PBEsol gives tetragonal tantalum niobium germanide (Ta₂NbGe₂) (space group #127) a compression modulus of 200 GPa.

PET-OMat-S (machine-learned potential) gives rhombohedral intermetallic Ni₂AuSn₄ (space group #166) a cell volume per atom of 20.3 A^3/atom.

r2SCAN gives trigonal sodium iridium fluoride (Na₂IrF₆) (space group #162) (under an applied pressure of 7.5 GPa) (remark: doubtful: the run may have ended in a false, metastable or unconverged electronic or spin state) a relative volume variation of -11.12 %.

B3PW91 gives scheelite YNbO₄ a calculated minimum direct energy gap of 5.904 eV. As measured, YNbO4 (C2/c) has a band gap of 4.1 eV.